Calculations on an O atom (bonded to 1 Ga and 3 Zn; 3.28 Å from the defect) at an O vacancy (charge +2; the missing O was bonded to 1 Ga and 3 Zn; nearest metals Ga at 2.1 Å, Zn at 2.3 Å, Zn at 2.4 Å, Zn at 2.5 Å and Zn at 3.2 Å) in amorphous Ga-Zn oxide (Ga:Zn = 1:2) with HSE06 on r²SCAN geometries (remark: such values missed their lab check; a learned potential made the glass) yield a ¹⁷O quadrupole coupling C_Q (eQV_zz/h) of -3.81 MHz. With DFT (r2SCAN), we obtain for an O atom (bonded to 1 In and 2 Ga; 2.77 Å from the defect) at an O vacancy with one H 2.9 Å away (charge -1; as H on metal; the missing O was bonded to 1 In and 2 Ga; the metals nearest to the vacant site are Ga at 1.4 Å, Ga at 1.6 Å, In at 2.2 Å, Ga at 2.8 Å and Ga at 3.5 Å) in a-InGaZnO (In:Ga:Zn = 2:3:1) (remark: such values missed their lab check; a learned potential made the glass; metals trap two of the electrons, and in HSE06 such forms are almost never as stable as charge +1) a ¹⁷O quadrupole coupling C_Q (eQV_zz/h) of 4.89 MHz and a quadrupole asymmetry parameter η of 0.53. Calculations on an O atom (bonded to 3 In and 1 Zn; 3.38 Å from the defect) at interstitial H (charge -1; as a hydroxyl; nearest metals Zn at 2.5 Å, Zn at 2.6 Å, Zn at 2.6 Å, In at 2.7 Å and In at 2.8 Å) in amorphous ternary oxide containing indium and zinc in a mole ratio of 2 to 1 with DFT (r2SCAN) (remark: such values missed their lab check; a learned potential made the glass; it may ionize in a larger cell; metals trap two of the electrons, and in HSE06 such forms are almost never as stable as charge +1; the sign means little, as η is near 1) yield a ¹⁷O quadrupole coupling C_Q (eQV_zz/h) of 1.83 MHz and a quadrupole asymmetry parameter η of 0.91. With LAK on r²SCAN geometries, we obtain for an O atom (bonded to 2 Ga and 1 Zn; 2.61 Å from the defect) at an O vacancy holding one H (charge -1; as H on metal; the missing O was bonded to 3 Ga; nearest metals Ga at 1.6 Å, Ga at 1.7 Å, Ga at 2.2 Å, Zn at 3.3 Å and Ga at 3.5 Å) in amorphous ternary oxide containing gallium and zinc in a mole ratio of 2 to 1 (remark: such values missed their lab check; a learned potential made the glass; metals trap two of the electrons) a ¹⁷O quadrupole coupling C_Q (eQV_zz/h) of 5.37 MHz.